We ran r2SCAN on tetragonal Ga2Si9O20 (I-4) and found that its net spin moment is 0.00 Bohr magnetons per atom.

We ran r2SCAN on Ta3Os (P4/mmm) and found that its formation energy is -0.32 eV/atom.

We ran PBE on Ta5Si3C Nowotny phase and found that its formation energy is -0.60 eV/atom.

We ran r2SCAN on tetragonal AgRbO (I4/mmm) and found that its calculated lowest direct bandgap is 1.85 eV.

We ran r2SCAN+rVV10 on orthorhombic SrGeO4H2 (Fdd2) and found that its ρ_calc is 4.12 g/cm^3 and its cohesive energy is 4.76 eV/atom.

We ran r2SCAN+rVV10 on CsCdSb (P-6m2) and found that its net spin moment is 0.00 Bohr magnetons per atom.

When trigonal GaNiNaF6 (P312) is calculated with r2SCAN+U (remark: the magnetic order is undecided), the net spin moment is 0.22 Bohr magnetons per atom.

When cubic AlTlCs2F6 (Fm-3m) is calculated with PBE, the net spin moment is 0.00 Bohr magnetons per atom.

When VNiSn (P63/mmc) is calculated with r2SCAN, the modulus of rigidity is 68 GPa and the modulus of elasticity is 174 GPa.

When hexagonal LuBaRbF6 (P-6) is calculated with PBEsol, the formation energy is -3.69 eV/atom.

When cubic Ga4W (Im-3m) is calculated with r2SCAN, the ρ_calc is 7.70 g/cm^3, the energy relative to competing phases is -91 meV/atom, the cohesive energy is 3.96 eV/atom and the total density of states (TDOS) at EF is 0.04 per eV per atom.

We ran r2SCAN on tetragonal Pt2ScSi2 (P4/nmm) and found that its net spin moment is 0.00 Bohr magnetons per atom.

When Ca6N3IBr2 (P-3m1) is calculated with r2SCANh, the calculated band-gap energy is 3.41 eV.

When tetragonal CoGdSrO4 (I4mm) is calculated with r2SCAN+U, the maximum atomic magnetic moment μ_max is 6.86 μ_B, the saturation magnetization is 0.00 T and the magnetic energy difference ΔE = E_other − EFM (lowest-energy other order) is -40 meV per magnetic atom.

When N2S6O4 (P1) is calculated with PBE+D3, the atomic volume is 18.6 Å³ per atom.

We ran HSE06 on orthorhombic NaCsS (Pnma) and found that its calculated lowest direct bandgap is 3.56 eV and its ρ_calc is 3.49 g/cm^3.